{"compound": "bare GaSb(110)", "system": "reaction SbH3(g) → SbH2* + H* (dissociative adsorption; SbH2 goes to the Ga atom and H to the Sb atom) at two bonded surface atoms (bare Ga and bare Sb), 1.58 nm² cell", "method": "r2SCAN+rVV10", "Bader charge on the reacting Ga atom in the transition state [e]": 0.38, "Bader charge on the reacting H atom in the transition state [e]": -0.29}